Computed values

Compound & Symmetry & Theory & Calculated band gap [eV] \\
\hline
LaCuSe2 & P3m1 & HSE & 2.18 \\